Computed values

When CH2C(O)CC(C)O adsorbed on Mo(321) is calculated with rev-vdW-DF2, the closest C(ads)–Mo(surf) contact is 2.11 angstrom, the closest O(ads)–Mo(surf) contact is 2.14 angstrom, the closest H(ads)–Mo(surf) contact is 2.07 angstrom, the r_max(C–C), adsorbate-internal bonds is 1.47 angstrom, the r_max(C–O), adsorbate-internal bonds is 1.40 angstrom and the r_max(C–H), adsorbate-internal bonds is 1.15 angstrom.